First-principles data

Task: estimate the HSE06 result for a neutral Al vacancy (site 1 of 4) in GaAl4B3N8 (Cm) (32-atom cell) (remark: doubtful: the cell, or its vacuum, may be too small for this result).
Answer: calculated max. energy gap near EF 2.358 eV, calculated gap between the highest occupied and lowest unoccupied levels 1.702 eV, net spin magnetic moment per cell 1 μB and largest on-site spin moment 0.582 μB

Task: estimate the PBEsol result for Na substituting for Li (Na(Li)) in LiCl2 (P-1) (substitution level 1/8).
Answer: calculated max. energy gap near EF 2.614 eV and calculated gap between the highest occupied and lowest unoccupied levels 2.614 eV

Task: estimate the HSE06 result for MnCu2Zn6 (C2/m) (remark: not the ground state; doubtful: it includes the strain energy of another functional's geometry).
Answer: E_f -0.02 eV atom⁻¹

Task: estimate the r2SCAN+D3(BJ)-ATM result for the (100) surface plane of K3InBr4 (I4/mmm) (d_slab = 16.3 Å).
Answer: surface energy σ 0.17 J m⁻²

Q: What does r²SCAN give for the (100) surface of Zn5S3Se2 (Imm2) (7.7 Å film)?
A: The E_vac − E_CBM is 3.41 eV.

Task: estimate the PBEsol result for the (11-20) surface plane of InAl3P2Sb2 (R3m) (d_slab = 4.2 Å).
Answer: surface energy σ 0.53 J m⁻²

Task: estimate the r²SCAN result for Ti3VMoC5 (Cm).
Answer: compression modulus 294 GPa

Task: estimate the rMS-RPBEl result for a neutral vacancy on the W sublattice (V(W)) (next to 3 C and 3 N) in TiWCN (P3) (pure-element reservoirs, 36-atom supercell) (remark: doubtful: it includes the strain energy of another functional's geometry).
Answer: E_f 5.96 eV

Task: estimate the r²SCAN result for the (110) surface plane of Ag2CdSiS2Se2 (Fmm2) (d_slab = 14.1 Å).
Answer: E_vac − E_CBM 5.06 eV

Q: What does PBEsol give for the (10-10) surface plane of ScMnGe (P-62m) (d_slab = 11.3 Å)?
A: The work function Φ is 3.50 eV.

Task: estimate the HISS result for the (101) surface of PdNiSn4 (P4/mmm) (7.3 Å film).
Answer: mean density of states in a window of roughly ±0.2 eV centred on EF 0.359 states/eV per atom

Q: What does HSE06 give for the (100) surface plane of CsPbBr3 (caesium lead bromide) (Cmcm) (d_slab = 8.9 Å)?
A: The mean NN distance is 2.995 Å, the film thickness t from the outermost nuclear positions is 7.461 Å and the smallest interatomic separation is 2.773 Å.

Q: What does HSE06 give for Nb substituting for Lu (site 2 of 2) in Lu2SiO5 (P21/c) (1 in 8)?
A: The substitutional energy is 4.45 eV.

Task: estimate the TASK result for ZnGa2Se3Te (C2).
Answer: electron effective mass m* 0.23 m₀

Task: estimate the LDA result for the (001) surface plane of Au2Ag (I4/mmm) (d_slab = 6.1 Å) (remark: doubtful: it includes the strain energy of another functional's geometry).
Answer: surface energy σ 1.28 J m⁻²

Task: estimate the WC result for the (010) surface plane of TaRhGe (Pnma) (d_slab = 5.7 Å) (remark: doubtful: it includes the strain energy of another functional's geometry).
Answer: surface energy σ 2.72 J m⁻²